DFT results

Ru3NiY2 in R-3m was studied in r2SCAN, where its superconducting gap Δ equals 0.17 meV, its relative spread of SC gap values equals 150 %, its London penetration length equals 70 nm, its coherence length equals 350 nm, its renormalized Sommerfeld coefficient γ0(1 + λep) equals 9.0 mJ/(K² mol of formula units) and its N(EF) for both spins equals 0.43 per eV per atom.
Within r2SCAN, Zr6PtSb2 in P-62m is found to have a superconducting gap Δ of 0.047 meV, a London penetration length of 72 nm, a coherence length of 1200 nm, a renormalized Sommerfeld coefficient γ0(1 + λep) of 20 mJ/(K² mol of formula units), a N(EF) for both spins of 0.67 per eV per atom and a Drude plasma frequency of 3.2 eV.
Within r2SCAN, Sc6YS8 in Fm-3m is found to have a superconducting gap Δ of 0.10 meV, a London penetration length of 53 nm, a coherence length of 870 nm, a renormalized Sommerfeld coefficient γ0(1 + λep) of 19 mJ/(K² mol of formula units), a N(EF) for both spins of 0.37 per eV per atom and a Drude plasma frequency of 4.4 eV.
Within PBEsol+SOC, SnGa5Ba5 in P-6m2 is found to have a superconducting gap Δ of 0.077 meV, a London penetration length of 98 nm, a coherence length of 860 nm, a renormalized Sommerfeld coefficient γ0(1 + λep) of 12 mJ/(K² mol of formula units), a N(EF) for both spins of 0.31 per eV per atom and a Drude plasma frequency of 2.5 eV.